monoclinic TlSnBrF$_{2}$ in P2$_{1}$/m, monoclinic by r2SCAN+rVV10 => electron effective mass for density of states calculations 0.95 m0, conduction-band effective DOS at 300 K 2.3e+19 per cm³, splitting between the lowest and second-lowest conduction bands 0.00 eV, hole effective mass m$_{h}$* 1.3 m0, m*$_{DOS}$,h 2.3 m0, hole effective density of states (Nv) at 300 K 8.9e+19 per cm³